DFT results

Hf2Al (I4/mcm), (100) surface, 6.8 Å film / r2SCAN+rVV10+SOC / calculated band gap: 0.00 eV
TiNi₃Zn₂ (P3̄m1), Zn-site Cu (site 1 of 3), 1/12 substitution / PBEsol / density of states within about 0.4 eV of the Fermi level: 0.687 states/eV per atom
TaIrGe (F4̄3m), Ir-site Pt, 1/8 substitution / HSE06 (remark: doubtful: it includes the strain energy of another functional's geometry) / substitution energy: 1.47 eV
NaLuSe₂ (R3̄m), (112̄0) slab, slab thickness = 8.0 Å / r2SCAN+SOC / electron affinity: 2.59 eV
AtCl₃ (Cmc2₁), Cl-site Br (site 3 of 3), 1/24 substitution / r2SCAN+D3(BJ) / calculated widest gap near the Fermi level: 1.543 eV / calculated gap between filled and empty levels: 1.543 eV
Pt4Pd3Al (I4/mmm), neutral Al-on-Pd antisite (next to 4 Pd and 8 Pt), 32-atom cell / rev-vdW-DF2 / density of states within about 0.4 eV of the Fermi level: 0.840 states/eV per atom
MgCd₃SeTe₃ (P3m1), (112̄0) slab, slab thickness = 11.3 Å / r2SCAN+D4 (remark: doubtful: it includes the strain energy of another functional's geometry) / surface energy: 0.34 J/m2
TiGeN2O (Cc) / HSE06 / calculated smallest direct gap: 4.072 eV
Ta₃NbV₆Si₆ (Amm2) / vdW-DF2 / formation energy: -0.34 eV/atom
Ba2SeTe (P4/mmm), (110) surface, 13.5 Å film / PBEsol / ionization potential: 4.37 eV
BaTiF₆ (R3̄m), (112̄0) slab, slab thickness = 11.1 Å / HSE06 / calculated smallest direct gap: 6.638 eV
La₈Ru₃Pt₂ (P1̄), neutral La on the Ru site (7-fold site), cell size N_atoms = 26 / r²SCAN (remark: doubtful: the result may have an error that comes from the set-up or the analysis) / mean outward shift of the defect site's first shell of neighbours: 0.400 Å
Ru₄Co, thin film exposing the (0001) face, around 11 Å thick, {111} surface in the parent cubic setting, substitutional Ir on the outermost Ru sites / PBEsol / mean distance to the nearest neighbour: 2.587 Å / height between the outermost atoms: 8.397 Å / distance from a replaced site to the nearest atom of the rest of the film: 2.633 Å
ZrTiSn (P6̄2m), (101̄0) slab, slab thickness = 12.9 Å / HSE06 / calculated band gap: 0.00 eV
SrMgAl₄ (P6/mmm) / PBEsol (remark: without LO-TO splitting) / highest zone-center phonon: 320 cm-1
Na₄UO₅ (I4/m), neutral Na interstitial, cell size N_atoms = 40 / MS-PBEl / net spin moment of the cell: 0.999 μB / largest spin moment on one atom: 0.275 μB